Crystal & Space group & System & Functional & Remark & Result \\
\hline
clean Rh(111) single-crystal surface & - & ordered monolayer of the thiol C6H5F9S (R-SH → RS* + ½ H2, R = 1H,1H,2H,2H-perfluorohexyl), 3.22 molecules per nm², 2 per cell & rev-vdW-DF2 & not checked against measurements & reaction energy per molecule (from the uncoated surface and the gas, negative if favourable) -2.41 eV; reaction energy per area (from the uncoated surface and the gas, negative if favourable) -7.8 eV/nm²; work function of the uncoated surface 5.45 eV \\
the reaction NiCp2* → Ni(cyclo[CCHCHCHCH])(Cp)* + H* on Ni/Si-terminated NiSi(111) precovered with 3.9 I per nm² & - & 1.54 nm² cell & harmonic transition-state theory on rev-vdW-DF2 & this method missed its lab check on clean surfaces' barriers; any barrier to entering the layer is left out; may be too fast, as any rise to the separated fragments isn't counted & log10 of the reaction probability per collision from the gas (300 °C, if the layer doesn't block it) -0.6 \\
P_In near the pseudomorphic In0.5Ga0.5As/InP(001) heterointerface & - & 3.8 Å into the InP from interface 1, at a site bonded to 4 P & TASK & one site in one model; shallow levels aren't counted & stable charge with the Fermi level at the VBM of In0.5Ga0.5As 2 e; stable charge with the Fermi level at the CBM of In0.5Ga0.5As 0.00 e \\
CdSe (cadmium selenide) & F-43m & CTB on (111), a rotation twin, repeated every 36 Å & r2SCAN & not checked against measurements; a shift away from the gap comes only from the repetition & calculated band gap narrowing -0.005 eV; valence band edge relative to the perfect crystal's 0.001 eV; conduction band edge relative to the perfect crystal's 0.006 eV \\
amorphous HfO2 surface with OH at an areal density of 6.7 nm⁻² & - & Si atom (bonded to F and 3 C) of intact adsorbed SiMe3F, coverage 0.84 per nm² & HSE06 ΔSCF on r2SCAN+rVV10 geometries & its lab check passed, but had no case like this; one small patch, and a learned potential made the glass & core-level Si 2p3/2 binding energy (from the vacuum level of the adsorbate-free surface, calibrated to one measured line) 106.66 eV \\
gas-phase oxidative addition Ir(EtCp)(CO) + NH3 → IrH(EtCp)(NH2)(CO) & - & - & transition-state theory with Eckart tunneling on ωB97M-V//ωB97X-D3(BJ) & this method missed its lab check on rates; needs a change of spin, so may be far slower; overstated, as the saddle lies below the reactants; may be far slower at low pressure; strong spin-orbit coupling is left out & log10 of the rate constant in cm³ molecule⁻¹ s⁻¹ (100 °C, singlet path, high-pressure limit) -9.5; log10 of the rate constant in cm³ molecule⁻¹ s⁻¹ (200 °C, singlet path, high-pressure limit) -10.3; log10 of the rate constant in cm³ molecule⁻¹ s⁻¹ (300 °C, singlet path, high-pressure limit) -10.9; log10 of the rate constant in cm³ molecule⁻¹ s⁻¹ (400 °C, singlet path, high-pressure limit) -11.3 \\
cubic SrTiO3 & Pm-3m & Rh on Ti's site & DD-RSH-CAM & - & zero phonon line (electron capture at charge 0) 2.74 eV; relaxation energy (electron capture at charge 0) 0.94 eV; mean phonon energy (electron capture at charge 0) 90 meV; lower bound on the Huang Rhys factor (electron capture at charge 0) 10.5; classical barrier to nonradiative capture (electron capture at charge 0) 0.86 eV; emission peak if radiative (electron capture at charge 0) 1.80 eV \\
unfunctionalized TiN(100) & - & ordered monolayer of C6H6O (R-OH → RO* + ½ H2, R = phenyl), 4.48 molecules per nm², 2 per cell & BEEF-vdW on rev-vdW-DF2 geometries & not checked against measurements & reaction energy per molecule (from the uncoated surface and the gas, negative if favourable) -1.41 eV; work function of the uncoated surface 3.14 eV \\
Ga7AlAs8 (gallium aluminum arsenide) & F-43m & Ru interstitial (Ru_i), an ordered alloy, with the pure elements as reservoirs & r2SCAN with HSE06 band edges & a lower state may be missing; not checked against measurements & formation energy with Fermi level in mid gap 2.72 eV; most stable charge with Fermi level in mid gap 0.00 e \\
reconstructed NH2,NH-terminated amorphous Si3N4 after addition of HCl at 3.4 per nm² & - & recoil ejection of Cl from the surface, kick along the outward normal to the Cl atom, which has no covalent bonds to the surface and lies 1.36 Å below the highest atom, 1.16 nm² cell at 0 K, one trajectory after a recoil of 5.67 eV & r2SCAN molecular dynamics & a learned potential made the glass & rise of the Cl (at 10.3 fs) 0.57 Å; rise of the Cl (at 19.3 fs) 1.05 Å; rise of the Cl (at 28.3 fs) 1.52 Å; rise of the Cl (at 38.8 fs) 2.05 Å; rise of the Cl (at 49.3 fs) 2.55 Å; rise of the Cl (at 59.8 fs) 3.04 Å \\
aqueous cleavage of the Si-Ge bond of Si(OH)-Ge at a corner of a ten-atom cage cut from silicon and capped with H, as on a (111) face, with Si elsewhere (a cluster model of SiGe) by HF2⁻ & - & 3 further explicit waters, etchant at 1 mol/L, associative path & ωB97M-V/SMD//B3LYP-D4 & this method missed its lab check; rough, as its top isn't a saddle; ωB97M-V's barriers for Ge and SiGe are far above those from measured etch rates & gas-phase electronic part of the Gibbs energy barrier at 25 °C -110.6 kJ/mol; continuum solvation part of the Gibbs energy barrier at 25 °C 100.7 kJ/mol; zero-point part of the Gibbs energy barrier at 25 °C 5.4 kJ/mol; thermal enthalpy part of the Gibbs energy barrier at 25 °C 1.0 kJ/mol; entropic (-TΔS) part of the Gibbs energy barrier at 25 °C 54.0 kJ/mol \\
uncovered (0001) face of cobalt & - & surface Co atom (bonded to 9 Co, and to 2 Si of the adsorbate; 0.1 Å above the adsorbate-free surface's top heavy atom) beside intact adsorbed Si2H6, coverage 1.19 per nm² & RPBE ΔSCF on r2SCAN+rVV10 geometries & its lab check passed, but had no case like this; partly dissociated, with a bond stretched by over 18%; at best metastable, as a reacted form is lower; about the mean of a spin-split line & core-level Co 2p3/2 binding-energy shift (relative to the substrate's own line) 0.06 eV \\